Calculated properties

formula; symmetry; theory; result
LaBiO₃; R3̄; r2SCAN; mean electron mass 0.73 electron masses
HfNiPdAl; P6₃mc; r2SCAN; energy of formation -0.72 eV per atom
Mg₄HfPt₁₅; P4/mmm; r2SCAN; "wavelength (dip in reflectance) 650 nm; reflectance (dip in reflectance) 56 %"
V(PO₄)F; P1̄; r2SCAN+U shifted to the HSE06 gap; "refractive index at 589 nm (at 60° from a) 1.85; refractive index at 589 nm (at 15° from b) 2.06; refractive index at 589 nm (at 30° from a) 2.15"
ZrI2; P-1; HSE06; sizes of the largest moments within atomic spheres (Zr) 0.34 μB
Cu6WSiS8; P63mc; r2SCAN; "shear modulus 28.5 GPa; Young's modulus 75.0 GPa; Poisson ratio 0.32; density 4.77 g/cm³; hydrostatic bulk modulus 67.9 GPa; universal anisotropy index 0.10"
CrNiSi; P-62m; r2SCAN; net moment 0.00 μB per atom
K₃CuSn₄; Pmmn; r2SCAN; "energy above hull 2 meV/atom; cohesive energy 2.72 eV/atom; density 3.84 g/cm³; formation energy with spin-orbit coupling -0.283 eV/atom"